Compound & Case & Functional & Remark & Energy relative to the monoclinic phase [meV per formula unit] \\
\hline
tetragonal (P42/nmc) ZrO2 with Ga on 6.25% of the cation sites and V on 6.25% of the cation sites & stress-free, one quasi-random Zr28Ga2V2O64 cell & HSE06 on r2SCAN+rVV10 geometries & the same calculation in r2SCAN+rVV10 missed its lab check; the tetragonal cell is distorted, and is tetragonal only on average & 15.8 \\
aluminum and molybdenum co-doped ZrO$_2$, antipolar orthorhombic phase (Pbca), at 12.5% and 6.25% of cation sites, respectively & cell and ions relaxed to zero stress, single Zr$_{26}$Al$_4$Mo$_2$O$_{64}$ SQS cell & r2SCAN+rVV10 & not checked against measurements; the monoclinic phase is strongly distorted & 81.0 \\
tetragonal (P42/nmc) ZrO2 with Pr on 18.8% of the cation sites and compensating vacancies on 4.69% of the O sites & stress-free, one quasi-random Zr26Pr6O61 cell & LDA & the same calculation in r2SCAN+rVV10 missed its lab check; the tetragonal cell is distorted, and is tetragonal only on average; nearer to cubic than to tetragonal & -111.6 \\